Relaxed structures from a DFT study of an O vacancy near the interface of amorphous SiO2 on monolayer MoS2

They can include metastable forms and reference structures, such as a clean host or a free molecule. Learned potentials proposed many of the starting structures, and made any amorphous part.

A reaction's end (H10Mo16O86S32Si41), relaxed in r2SCAN+rVV10:
185
Lattice="12.6898 0 0 0 10.9897 0 0 0 22.2049" pbc="T T T"
S 2.717 2.715 1.396
S 5.894 2.71 1.398
S 9.065 2.701 1.393
S 12.237 2.705 1.391
S 7.468 5.444 1.411
S 1.137 5.457 1.394
S 4.309 5.454 1.407
S 10.652 5.452 1.391
S 2.73 8.201 1.424
S 5.894 8.203 1.4
S 9.067 8.214 1.403
S 12.229 8.196 1.403
S 7.477 10.948 1.4
S 10.651 10.943 1.395
S 1.133 10.955 1.406
S 4.304 10.95 1.398
Mo 4.306 1.796 2.948
Mo 9.068 4.531 2.95
Mo 12.238 4.539 2.946
Mo 1.134 1.795 2.955
Mo 7.48 1.79 2.954
Mo 10.651 1.788 2.951
Mo 2.72 4.542 2.959
Mo 5.888 4.534 2.965
Mo 1.129 7.282 2.958
Mo 4.317 7.282 2.964
Mo 7.485 7.286 2.951
Mo 10.646 7.283 2.953
Mo 2.721 10.044 2.965
Mo 5.892 10.037 2.958
Mo 9.063 10.031 2.958
Mo 12.238 10.031 2.955
S 2.72 2.708 4.512
S 5.892 2.701 4.515
S 9.067 2.704 4.509
S 12.235 2.713 4.498
S 10.649 5.448 4.501
S 1.126 5.452 4.514
S 4.305 5.452 4.522
S 7.485 5.452 4.512
S 2.718 8.202 4.513
S 5.908 8.2 4.51
S 9.064 8.197 4.513
S 12.232 8.196 4.515
S 10.649 10.942 4.501
S 1.129 10.956 4.519
S 4.307 10.969 4.507
S 7.478 10.95 4.518
H 4.407 8.446 6.905
H 11.746 6.823 6.951
O 10.85 1.551 7.052
O 4.447 9.383 7.11
H 10.685 0.651 7.35
O 11.046 4.091 7.626
O 11.05 6.767 7.613
H 10.028 8.281 7.657
O 9.435 9.05 7.733
O 0.55 2.618 7.817
Si 11.603 2.621 7.99
O 6.932 9.703 8.103
Si 5.344 9.831 8.38
Si 10.94 5.426 8.539
O 4.989 0.389 8.652
Si 8.206 8.969 8.773
O 2.998 2.09 8.882
Si 1.433 2.286 9.149
O 7.775 7.449 9.143
O 9.512 5.489 9.251
O 6.972 4.907 9.389
Si 4.409 1.601 9.53
O 5.443 2.829 9.548
O 11.309 2.293 9.576
O 12.116 5.395 9.635
O 4.985 8.855 9.622
O 0.795 0.884 9.733
H 4.578 5.199 9.67
Si 8.081 6.004 9.775
Si 5.648 4.324 10.135
O 8.596 9.739 10.148
O 1.138 3.468 10.223
O 11.031 10.79 10.33
Si 12.013 1.084 10.412
Si 0.584 4.925 10.642
O 1.752 6.059 10.562
Si 9.555 10.681 11.012
O 4.243 1.122 11.062
O 8.932 1.201 11.122
Si 4.518 8.592 11.131
O 4.056 7.057 11.288
O 8.065 6.057 11.396
O 3.337 4.347 11.55
O 3.341 9.658 11.523
Si 2.959 5.926 11.636
O 5.878 4.308 11.775
O 12.336 1.446 11.962
O 10.499 5.963 12.016
O 5.766 8.866 12.134
Si 3.605 0.146 12.172
O 9.042 3.655 12.181
O 0.101 4.951 12.211
Si 8.513 2.135 12.386
H 3.449 3.881 12.389
Si 9.074 5.279 12.378
O 6.887 2.102 12.528
O 9.692 10.099 12.529
O 0.474 10.011 12.584
O 2.257 0.89 12.659
Si 0.68 0.606 12.885
Si 11.829 6.054 12.924
O 12.47 7.541 12.948
Si 5.975 3.326 13.057
O 2.507 6.108 13.165
O 4.681 10.902 13.377
Si 5.875 9.79 13.462
O 7.312 10.476 13.562
O 9.108 1.374 13.71
O 4.499 2.923 13.698
Si 0.458 8.812 13.664
Si 8.884 10.745 13.792
O 8.8 5.605 13.93
O 1.972 8.436 14.147
O 6.761 3.96 14.333
O 0.313 0.938 14.417
O 11.363 5.796 14.46
Si 2.504 6.952 14.516
O 5.746 8.863 14.771
O 12.42 9.421 14.998
Si 9.869 5.995 15.079
O 4.009 6.917 15.127
Si 3.908 2.97 15.242
O 9.385 10.106 15.169
O 2.695 4.027 15.319
O 9.418 7.486 15.523
O 1.46 6.268 15.557
Si 0.083 10.881 15.633
O 3.337 1.547 15.75
Si 6.666 3.725 15.935
Si 4.888 8.055 15.856
O 5.096 3.452 16.235
Si 1.773 4.887 16.34
O 9.804 4.977 16.331
Si 9.296 8.918 16.258
O 7.532 2.433 16.434
O 11.611 0.496 16.542
O 1.454 10.818 16.498
O 3.836 9.063 16.558
O 0.437 4.058 16.77
O 7.237 4.996 16.771
Si 2.512 0.942 17.012
O 5.893 7.507 17.018
O 7.905 9.152 17.092
O 10.567 8.993 17.238
Si 8.699 4.993 17.513
O 2.576 5.23 17.713
O 9.47 1.214 17.79
O 1.744 2.088 17.847
Si 8.211 2.204 17.909
O 3.536 0.223 18.038
Si 11.045 0.954 17.978
Si 6.693 8.545 18.004
Si 0.507 3.112 18.109
Si 3.903 9.639 18.069
O 11.838 2.302 18.423
O 8.758 3.655 18.419
O 9.015 6.297 18.383
O 5.491 9.551 18.519
O 0.012 8.585 18.73
Si 11.177 9.141 18.725
H 6.602 0.893 18.809
O 2.799 8.829 18.93
O 7.128 1.679 18.984
O 11.235 10.739 19.055
Si 2.077 5.223 19.273
O 0.903 4.081 19.351
O 7.404 8.005 19.354
Si 8.864 7.316 19.634
Si 1.386 8.278 19.555
O 1.515 6.672 19.68
O 10.132 8.338 19.686
H 3.689 4.03 20.27
O 3.294 4.904 20.287
O 8.88 6.55 21.045
O 1.15 9 20.979
H 8.127 6.016 21.316
H 1.852 8.923 21.636

A reaction's end (H10Mo16O86S32Si41), relaxed in r2SCAN+rVV10:
185
Lattice="12.6898 0 0 0 10.9897 0 0 0 22.2049" pbc="T T T"
S 0.759 0.028 1.579
S 3.926 0.029 1.579
S 7.095 0.026 1.573
S 10.275 0.02 1.566
S 2.343 2.783 1.576
S 5.518 2.776 1.574
S 8.69 2.77 1.568
S 11.864 2.776 1.567
S 0.763 5.529 1.579
S 3.93 5.525 1.589
S 7.101 5.517 1.575
S 10.28 5.52 1.573
S 2.357 8.271 1.619
S 5.513 8.271 1.581
S 8.69 8.273 1.572
S 11.858 8.264 1.582
Mo 0.76 1.861 3.13
Mo 3.931 1.864 3.129
Mo 7.105 1.858 3.129
Mo 10.276 1.855 3.123
Mo 2.342 4.607 3.142
Mo 5.52 4.602 3.136
Mo 8.694 4.6 3.126
Mo 11.863 4.609 3.127
Mo 0.754 7.353 3.144
Mo 7.106 7.354 3.126
Mo 10.27 7.351 3.131
Mo 2.344 10.114 3.148
Mo 5.514 10.104 3.138
Mo 8.684 10.097 3.125
Mo 11.86 10.1 3.131
Mo 3.942 7.353 3.151
S 0.748 0.036 4.697
S 3.932 0.045 4.692
S 7.103 0.029 4.689
S 10.263 0.018 4.668
S 2.344 2.772 4.692
S 5.521 2.77 4.691
S 8.695 2.769 4.686
S 11.861 2.781 4.667
S 0.75 5.521 4.7
S 3.936 5.514 4.695
S 7.111 5.52 4.686
S 10.27 5.517 4.681
S 2.345 8.276 4.703
S 5.533 8.271 4.695
S 8.683 8.267 4.686
S 11.852 8.27 4.695
H 3.867 6.486 6.954
O 10.887 1.429 7.178
H 11.776 6.754 7.155
H 10.703 0.544 7.512
H 4.366 8.77 7.484
O 4.557 9.73 7.476
O 10.98 4.006 7.71
O 3.913 7.045 7.743
H 10.215 8.378 7.718
O 11.028 6.696 7.76
O 9.676 9.187 7.766
O 0.552 2.615 7.865
O 7.195 9.936 8.019
Si 11.608 2.562 8.066
H 3.033 7.007 8.136
Si 5.676 10.264 8.501
Si 10.894 5.328 8.65
O 5.439 0.875 8.704
Si 8.384 9.1 8.739
O 3.029 1.965 8.769
Si 1.491 2.214 9.138
O 7.98 7.567 9.078
O 9.404 5.377 9.285
Si 4.492 1.923 9.488
O 5.082 3.42 9.468
O 6.617 5.422 9.55
O 12.184 5.253 9.649
O 0.848 0.833 9.747
O 11.367 2.264 9.661
Si 8.049 6.137 9.809
O 5.579 9.503 9.929
O 2.047 5.835 10.229
O 8.7 9.774 10.173
O 1.321 3.374 10.278
Si 5.373 4.743 10.367
O 11.146 10.737 10.425
Si 12.093 1.055 10.472
Si 0.774 4.873 10.574
O 3.853 7.628 10.62
Si 3.492 6.09 10.966
O 9.073 1.21 11.126
O 4.371 1.546 11.059
Si 4.579 8.979 11.064
Si 9.654 10.677 11.068
O 3.442 10.105 11.326
O 8.172 6.114 11.43
O 5.82 4.402 11.903
O 10.654 5.87 11.918
O 12.419 1.471 12.004
Si 3.735 0.506 12.115
O 9.144 3.652 12.145
O 0.377 5.091 12.147
Si 9.208 5.27 12.335
Si 8.589 2.145 12.357
O 6.966 2.162 12.383
O 5.472 8.758 12.407
O 0.76 10.083 12.48
O 3.247 5.942 12.585
O 9.709 10.092 12.583
O 2.36 1.158 12.653
O 12.53 7.64 12.657
Si 11.982 6.124 12.8
Si 0.836 0.67 12.874
Si 6.076 3.325 13.066
O 4.778 0.118 13.299
Si 0.724 8.761 13.404
O 2.235 8.182 13.605
Si 5.772 9.851 13.574
O 7.297 10.354 13.593
O 9.055 1.359 13.718
O 4.701 2.793 13.738
Si 8.854 10.726 13.82
O 8.984 5.587 13.893
Si 2.831 6.708 13.949
O 6.939 3.93 14.31
O 0.441 0.863 14.418
O 11.53 5.969 14.358
O 1.652 5.951 14.798
O 0.115 9.248 14.845
O 4.164 6.831 14.875
Si 10.04 6.056 15.017
O 5.476 9.152 14.991
O 9.393 10.128 15.204
Si 4.151 2.855 15.264
O 2.886 3.819 15.285
O 9.476 7.506 15.461
Si 0.344 10.697 15.55
O 3.707 1.394 15.778
Si 4.81 7.95 15.841
Si 6.864 3.705 15.915
Si 1.833 4.824 15.956
O 5.293 3.468 16.251
O 10.066 5.042 16.275
Si 9.306 8.903 16.253
O 1.747 10.675 16.344
O 7.694 2.376 16.366
O 0.552 3.926 16.435
O 11.868 0.159 16.53
O 7.5 4.942 16.757
O 3.654 8.608 16.763
Si 2.749 0.803 16.937
O 5.95 7.361 16.854
O 7.894 9.075 17.057
O 2.418 5.521 17.303
O 10.551 8.93 17.263
O 9.68 1.101 17.537
Si 8.98 4.931 17.471
O 1.92 1.997 17.638
Si 8.463 2.118 17.783
Si 0.669 3.025 17.808
Si 11.229 0.816 17.85
Si 6.704 8.355 17.917
O 3.666 0.029 18.015
O 12.025 2.193 18.176
Si 3.878 9.416 18.153
O 9.088 3.537 18.281
O 9.275 6.159 18.452
O 5.479 9.272 18.52
O 0.011 8.516 18.724
Si 11.184 9.095 18.739
H 6.873 0.851 18.76
O 7.443 1.605 18.927
Si 2.14 5.272 18.899
O 1.057 4.051 19
O 11.291 10.699 19.045
O 7.445 7.757 19.224
O 2.755 8.854 19.169
H 4.074 4.23 19.336
O 1.532 6.58 19.595
Si 8.933 7.215 19.631
Si 1.332 8.182 19.62
O 3.523 4.941 19.671
O 10.132 8.319 19.716
O 8.87 6.539 21.091
O 0.939 8.735 21.082
H 8.073 6.071 21.356
H 1.594 8.667 21.788

A reaction's end (H10Mo16O86S32Si41), relaxed in r2SCAN+rVV10:
185
Lattice="12.6898 0 0 0 10.9897 0 0 0 22.2049" pbc="T T T"
S 5.873 2.646 1.488
S 9.046 2.638 1.478
S 12.221 2.643 1.476
S 2.702 2.651 1.486
S 1.121 5.399 1.48
S 4.289 5.393 1.493
S 7.452 5.384 1.487
S 10.631 5.395 1.473
S 2.712 8.142 1.515
S 5.874 8.142 1.486
S 12.208 8.136 1.495
S 9.049 8.153 1.486
S 1.116 10.891 1.495
S 4.285 10.888 1.492
S 7.457 10.886 1.487
S 10.634 10.881 1.481
Mo 1.116 1.733 3.042
Mo 4.288 1.733 3.043
Mo 7.462 1.729 3.042
Mo 10.633 1.727 3.035
Mo 2.701 4.48 3.047
Mo 5.872 4.473 3.049
Mo 9.049 4.471 3.032
Mo 12.219 4.481 3.027
Mo 1.111 7.222 3.047
Mo 7.466 7.224 3.033
Mo 10.626 7.223 3.039
Mo 5.874 9.974 3.048
Mo 9.044 9.97 3.042
Mo 12.218 9.971 3.045
Mo 4.297 7.22 3.052
Mo 2.702 9.981 3.058
S 2.701 2.647 4.602
S 5.876 2.642 4.604
S 9.051 2.644 4.594
S 12.217 2.658 4.577
S 1.106 5.39 4.6
S 4.289 5.39 4.609
S 7.468 5.391 4.594
S 10.629 5.388 4.582
S 2.699 8.139 4.604
S 5.892 8.135 4.594
S 9.042 8.136 4.597
S 12.211 8.135 4.603
S 1.109 10.896 4.609
S 4.291 10.9 4.604
S 7.462 10.89 4.604
S 10.627 10.882 4.586
H 11.78 6.827 7.023
O 11.017 1.485 7.093
H 4.581 8.172 7.121
O 4.5 9.119 7.262
H 10.712 0.651 7.464
O 11.048 4.076 7.617
O 11.071 6.757 7.671
H 10.116 8.331 7.682
O 9.543 9.114 7.756
O 0.616 2.721 7.88
Si 11.666 2.638 8.01
O 7.016 9.733 8.047
Si 5.435 9.785 8.401
O 4.934 0.328 8.515
Si 10.947 5.393 8.561
Si 8.282 9.014 8.759
O 3.06 2.165 8.88
H 3.667 4.49 8.949
O 7.877 7.482 9.116
Si 1.49 2.326 9.197
O 4.351 5.043 9.339
O 6.928 5.003 9.298
O 9.51 5.437 9.263
Si 4.48 1.561 9.431
O 5.592 2.728 9.361
O 11.357 2.331 9.595
O 12.13 5.31 9.65
O 0.839 0.92 9.743
Si 8.09 6.024 9.75
O 5.279 8.998 9.798
Si 5.651 4.248 9.921
O 8.623 9.789 10.144
O 1.27 3.49 10.319
O 11.061 10.824 10.346
Si 12.048 1.113 10.425
O 1.764 6.059 10.561
Si 0.608 4.932 10.684
O 4.334 1.146 10.98
Si 9.576 10.729 11.019
O 8.965 1.254 11.103
O 4.09 7.132 11.175
Si 4.595 8.646 11.202
O 8.039 6.038 11.372
O 3.402 9.725 11.497
O 5.702 4.256 11.561
H 3.482 4.59 11.6
Si 3.046 5.967 11.565
O 12.364 1.499 11.966
O 10.5 6.042 11.998
Si 3.653 0.225 12.121
O 9.09 3.701 12.162
O 0.094 4.992 12.238
O 6.898 2.185 12.438
Si 8.523 2.195 12.357
Si 9.09 5.322 12.362
O 5.708 8.803 12.371
O 0.529 10.073 12.548
O 9.682 10.156 12.54
O 2.296 0.975 12.563
Si 0.737 0.665 12.861
Si 5.893 3.365 12.908
Si 11.834 6.132 12.911
O 12.503 7.605 12.895
O 2.575 6.2 13.091
O 4.695 0.022 13.353
O 4.481 2.89 13.588
Si 0.498 8.868 13.622
Si 5.841 9.877 13.574
O 7.299 10.528 13.582
O 9.087 1.438 13.693
Si 8.869 10.81 13.798
O 8.814 5.649 13.913
O 6.665 4.124 14.133
O 2.011 8.504 14.111
O 0.394 0.983 14.399
O 11.362 5.919 14.451
Si 2.559 7.017 14.452
O 12.441 9.469 14.949
O 5.662 9.13 14.986
Si 3.893 3.003 15.117
Si 9.863 6.09 15.062
O 4.066 7.011 15.07
O 2.668 4.046 15.188
O 9.367 10.192 15.185
O 1.508 6.32 15.479
O 9.365 7.574 15.482
Si 0.121 10.916 15.602
O 3.343 1.592 15.687
Si 6.633 3.861 15.741
Si 4.843 8.125 15.938
O 5.082 3.544 16.086
O 7.531 2.573 16.206
Si 1.789 4.915 16.23
O 9.807 5.094 16.33
Si 9.275 8.988 16.258
O 11.639 0.528 16.497
O 1.485 10.84 16.472
O 7.215 5.12 16.59
O 0.436 4.116 16.671
O 3.698 8.958 16.717
Si 2.524 0.998 16.954
O 5.888 7.568 17.062
O 7.902 9.221 17.123
O 10.568 9.025 17.213
Si 8.622 5.092 17.435
O 9.456 1.357 17.587
O 2.617 5.216 17.602
Si 8.152 2.29 17.698
O 1.723 2.137 17.767
Si 11.004 1.049 17.882
O 3.565 0.304 17.979
Si 0.497 3.177 18.015
Si 6.676 8.627 18.032
Si 3.86 9.713 18.138
O 11.817 2.384 18.334
O 8.62 3.731 18.308
O 8.893 6.372 18.358
H 6.513 0.915 18.473
O 5.467 9.636 18.524
O 7.051 1.678 18.705
Si 11.123 9.246 18.713
O 12.672 8.774 18.785
O 11.091 10.855 18.998
Si 2.074 5.294 19.144
O 2.752 9.054 19.116
O 0.901 4.152 19.251
O 1.491 6.758 19.439
O 7.372 8.106 19.398
Si 8.823 7.383 19.625
Si 1.341 8.359 19.582
O 10.093 8.404 19.659
H 3.678 4.177 20.238
O 3.262 5.041 20.211
O 8.876 6.601 21.03
O 1.059 8.822 21.102
H 8.153 6.02 21.282
H 1.781 8.713 21.733

A reaction's end (H10Mo16O86S32Si41), relaxed in HSE06+D3(BJ):
185
Lattice="12.6898 0 0 0 10.9897 0 0 0 22.2049" pbc="T T T"
S 0.76 0.071 1.594
S 3.927 0.072 1.595
S 7.097 0.069 1.588
S 10.277 0.062 1.581
S 2.344 2.824 1.593
S 5.519 2.818 1.592
S 8.691 2.812 1.584
S 11.865 2.817 1.584
S 0.763 5.569 1.594
S 3.931 5.565 1.604
S 7.101 5.557 1.592
S 10.282 5.561 1.588
S 2.358 8.314 1.631
S 5.514 8.314 1.593
S 8.691 8.314 1.585
S 11.858 8.306 1.594
Mo 0.76 1.903 3.127
Mo 3.932 1.906 3.127
Mo 7.106 1.899 3.126
Mo 10.277 1.897 3.119
Mo 2.342 4.649 3.138
Mo 5.521 4.643 3.133
Mo 8.695 4.642 3.122
Mo 11.863 4.651 3.122
Mo 0.754 7.394 3.136
Mo 3.943 7.395 3.143
Mo 7.108 7.396 3.119
Mo 10.271 7.393 3.124
Mo 5.515 10.146 3.132
Mo 8.685 10.138 3.119
Mo 11.862 10.141 3.125
Mo 2.345 10.157 3.141
S 10.265 0.058 4.642
S 11.861 2.823 4.643
S 0.75 0.077 4.672
S 3.933 0.085 4.667
S 7.106 0.069 4.664
S 2.344 2.813 4.669
S 5.522 2.811 4.668
S 8.696 2.811 4.662
S 0.75 5.564 4.674
S 3.936 5.557 4.669
S 7.113 5.564 4.661
S 10.272 5.559 4.655
S 2.344 8.318 4.673
S 5.535 8.312 4.665
S 8.684 8.309 4.657
S 11.854 8.311 4.666
H 3.826 6.496 6.904
O 10.86 1.466 7.152
H 11.772 6.755 7.152
O 4.525 9.735 7.444
H 10.692 0.574 7.463
H 4.314 8.783 7.455
O 10.977 4.021 7.725
O 3.855 7.062 7.684
H 10.164 8.326 7.715
O 9.621 9.13 7.745
O 11.032 6.703 7.76
O 0.538 2.613 7.851
O 7.155 9.91 8.005
Si 11.596 2.571 8.056
H 3 6.964 8.111
Si 5.639 10.254 8.475
O 5.409 0.865 8.688
Si 10.892 5.344 8.655
Si 8.344 9.084 8.732
O 3.013 1.982 8.77
Si 1.471 2.216 9.124
O 7.939 7.565 9.124
O 9.402 5.401 9.286
Si 4.474 1.907 9.488
O 5.079 3.395 9.501
O 11.36 2.246 9.644
O 6.617 5.393 9.579
O 0.835 0.829 9.721
O 12.181 5.276 9.652
Si 8.039 6.128 9.83
O 5.528 9.492 9.896
O 8.681 9.802 10.137
O 2.057 5.811 10.235
O 1.286 3.371 10.263
Si 5.375 4.715 10.396
O 11.13 10.735 10.421
Si 12.087 1.042 10.455
Si 0.766 4.874 10.571
O 3.872 7.592 10.645
O 4.345 1.499 11.047
Si 3.494 6.062 10.985
O 9.063 1.212 11.129
Si 4.578 8.959 11.061
Si 9.634 10.678 11.052
O 3.429 10.061 11.348
O 8.173 6.087 11.448
O 5.811 4.383 11.935
O 10.649 5.856 11.928
O 12.426 1.444 11.985
Si 3.721 0.47 12.115
O 0.371 5.092 12.141
O 9.158 3.638 12.17
Si 8.597 2.135 12.371
O 6.98 2.165 12.417
Si 9.212 5.254 12.353
O 5.51 8.768 12.377
O 0.758 10.056 12.488
O 3.235 5.91 12.597
O 9.672 10.072 12.556
O 2.352 1.122 12.659
O 12.505 7.632 12.671
Si 11.975 6.112 12.803
Si 0.827 0.644 12.868
Si 6.087 3.32 13.103
O 4.771 0.1 13.293
Si 0.716 8.738 13.414
O 2.211 8.133 13.615
Si 5.774 9.844 13.564
O 7.29 10.358 13.616
O 9.072 1.335 13.716
O 4.725 2.779 13.782
Si 8.852 10.707 13.811
O 8.994 5.574 13.909
Si 2.822 6.671 13.96
O 6.947 3.934 14.341
O 0.411 0.845 14.404
O 11.534 5.945 14.36
O 1.667 5.904 14.823
O 4.162 6.811 14.867
O 0.126 9.236 14.853
Si 10.053 6.04 15.027
O 5.464 9.126 14.964
O 9.405 10.098 15.183
Si 4.183 2.842 15.307
O 2.908 3.785 15.329
O 9.499 7.49 15.467
Si 0.361 10.688 15.543
O 3.765 1.383 15.835
Si 4.812 7.93 15.823
Si 6.884 3.702 15.942
Si 1.849 4.789 15.986
Si 9.315 8.888 16.245
O 5.319 3.471 16.286
O 10.083 5.039 16.291
O 1.782 10.68 16.294
O 7.709 2.369 16.381
O 0.574 3.888 16.466
O 11.912 0.136 16.555
O 7.528 4.928 16.788
O 5.959 7.346 16.825
O 3.663 8.582 16.752
Si 2.772 0.777 16.95
O 7.895 9.057 17.034
O 2.422 5.492 17.331
O 10.545 8.925 17.27
O 9.711 1.09 17.517
Si 9.009 4.91 17.492
O 1.933 1.953 17.66
Si 8.494 2.098 17.782
Si 0.692 2.987 17.835
Si 11.25 0.794 17.859
Si 6.711 8.331 17.892
O 3.654 10.967 18.034
O 12.048 2.162 18.202
Si 3.88 9.368 18.151
O 9.123 3.51 18.284
O 9.304 6.115 18.496
O 5.482 9.23 18.509
O 0.006 8.501 18.741
Si 11.181 9.078 18.744
H 6.919 0.822 18.767
O 7.491 1.571 18.933
Si 2.14 5.249 18.924
O 1.085 4.007 19.027
O 11.286 10.679 19.053
O 7.459 7.728 19.189
O 2.759 8.788 19.155
H 4.094 4.257 19.372
O 1.499 6.547 19.603
Si 8.936 7.197 19.638
Si 1.329 8.151 19.626
O 3.524 4.95 19.704
O 10.13 8.302 19.717
O 8.841 6.559 21.109
O 0.97 8.714 21.088
H 8.039 6.111 21.378
H 1.625 8.628 21.787

A reaction's end (H10Mo16O86S32Si41), relaxed in HSE06+D3(BJ):
185
Lattice="12.6898 0 0 0 10.9897 0 0 0 22.2049" pbc="T T T"
S 9.08 2.718 1.449
S 12.252 2.722 1.445
S 1.151 5.473 1.446
S 10.665 5.47 1.444
S 10.666 10.961 1.449
S 2.733 2.73 1.452
S 5.909 2.726 1.455
S 4.323 5.47 1.46
S 7.484 5.46 1.462
S 2.744 8.22 1.475
S 5.909 8.221 1.45
S 9.083 8.232 1.453
S 12.242 8.216 1.455
S 1.148 10.972 1.459
S 4.319 10.968 1.454
S 7.492 10.966 1.454
Mo 1.148 1.812 2.99
Mo 4.321 1.812 2.986
Mo 7.495 1.807 2.99
Mo 10.666 1.806 2.986
Mo 9.083 4.549 2.984
Mo 2.734 4.559 2.992
Mo 5.904 4.552 2.999
Mo 12.252 4.558 2.978
Mo 1.143 7.299 2.988
Mo 4.331 7.299 2.994
Mo 7.5 7.304 2.979
Mo 10.66 7.301 2.984
Mo 9.078 10.049 2.991
Mo 12.252 10.049 2.99
Mo 2.735 10.061 2.999
Mo 5.907 10.053 2.992
S 2.734 2.725 4.528
S 5.907 2.719 4.532
S 9.083 2.722 4.524
S 12.251 2.733 4.509
S 1.14 5.47 4.526
S 4.32 5.471 4.535
S 7.5 5.472 4.524
S 10.664 5.467 4.514
S 2.73 8.217 4.522
S 5.926 8.214 4.517
S 9.077 8.214 4.522
S 12.246 8.213 4.526
S 1.144 10.973 4.533
S 4.323 10.982 4.524
S 7.493 10.966 4.531
S 10.663 10.959 4.515
H 4.407 8.309 6.948
H 11.778 6.837 7.031
O 10.981 1.561 7.068
O 4.458 9.254 7.09
H 10.736 0.695 7.394
O 11.05 4.113 7.659
O 11.087 6.783 7.694
H 10.022 8.259 7.68
O 9.413 9.012 7.72
O 0.602 2.727 7.891
Si 11.654 2.665 8.021
O 6.919 9.675 8.102
Si 5.326 9.763 8.351
O 4.906 0.314 8.574
Si 10.956 5.431 8.595
Si 8.202 8.966 8.778
O 3.039 2.155 8.912
H 3.726 4.563 8.981
Si 1.47 2.327 9.208
O 7.793 7.456 9.207
O 9.523 5.494 9.296
O 5.556 2.713 9.425
O 6.971 4.921 9.377
O 4.396 5.069 9.439
Si 4.446 1.548 9.479
O 11.348 2.323 9.597
O 4.982 8.835 9.622
O 0.818 0.918 9.739
O 12.147 5.352 9.673
Si 8.084 6.002 9.81
Si 5.666 4.22 10.003
O 8.609 9.787 10.113
O 1.246 3.49 10.327
O 11.035 10.827 10.342
Si 12.034 1.104 10.426
O 1.79 6.038 10.617
Si 0.61 4.935 10.707
O 4.294 1.125 11.022
Si 9.549 10.716 11.005
O 8.927 1.232 11.118
Si 4.54 8.63 11.143
O 8.038 6.005 11.428
O 4.085 7.119 11.368
O 3.365 9.702 11.507
O 5.704 4.217 11.642
H 3.501 4.565 11.668
Si 3.04 5.931 11.659
O 12.362 1.457 11.97
O 10.484 6.002 12.041
O 5.8 8.943 12.115
Si 3.631 0.184 12.152
O 9.085 3.662 12.197
O 0.08 4.978 12.25
Si 8.516 2.16 12.389
Si 9.084 5.278 12.408
O 6.897 2.159 12.512
O 9.655 10.117 12.513
O 2.28 0.928 12.613
O 0.517 10.033 12.588
Si 0.718 0.626 12.883
Si 11.819 6.098 12.942
O 12.454 7.583 12.941
Si 5.894 3.334 12.992
O 2.506 6.104 13.171
O 4.683 10.942 13.368
Si 5.87 9.832 13.465
O 7.299 10.518 13.603
O 9.11 1.39 13.701
O 4.483 2.869 13.678
Si 0.474 8.832 13.662
Si 8.875 10.767 13.789
O 8.815 5.591 13.959
O 6.667 4.079 14.22
O 1.97 8.427 14.15
O 0.36 0.96 14.411
O 11.361 5.856 14.479
Si 2.502 6.945 14.515
O 5.704 8.89 14.752
O 12.44 9.453 14.987
Si 9.87 6.029 15.098
O 4.001 6.933 15.136
Si 3.9 2.982 15.207
O 9.389 10.121 15.154
O 2.678 4.023 15.298
O 9.386 7.514 15.511
O 1.464 6.268 15.563
Si 0.107 10.906 15.623
O 3.35 1.574 15.774
Si 6.642 3.809 15.824
Si 4.868 8.081 15.851
O 5.093 3.508 16.173
Si 9.284 8.943 16.247
O 7.532 2.516 16.284
Si 1.77 4.877 16.323
O 9.818 5.037 16.365
O 11.627 0.513 16.519
O 1.467 10.843 16.495
O 3.819 9.077 16.566
O 7.235 5.059 16.673
O 0.43 4.057 16.75
Si 2.513 0.969 17.019
O 5.889 7.548 17.004
O 7.897 9.188 17.079
O 10.557 8.996 17.223
Si 8.656 5.024 17.488
O 9.454 1.28 17.659
O 2.571 5.201 17.701
Si 8.166 2.231 17.767
Si 11.01 0.992 17.924
O 1.722 2.096 17.855
O 3.529 0.244 18.045
Si 6.681 8.585 17.989
Si 0.488 3.124 18.093
Si 3.885 9.661 18.069
O 11.813 2.322 18.395
O 8.665 3.666 18.357
O 8.945 6.291 18.416
O 5.476 9.582 18.505
H 6.54 0.872 18.58
Si 11.139 9.181 18.714
O 7.068 1.643 18.788
O 12.677 8.675 18.765
O 2.776 8.866 18.936
O 11.137 10.784 19.017
Si 2.041 5.241 19.246
O 0.871 4.098 19.334
O 7.386 8.053 19.341
O 1.464 6.696 19.593
Si 8.83 7.345 19.635
Si 1.366 8.305 19.551
O 10.105 8.356 19.663
H 3.64 4.087 20.299
O 3.237 4.954 20.292
O 1.174 8.948 21.015
O 8.842 6.621 21.066
H 8.109 6.066 21.336
H 1.878 8.807 21.656
